DFT results

r2SCAN predicts that BaMgSe2 (barium magnesium selenide) (space group P63/mmc) has a volume of 27.5 Å³/atom.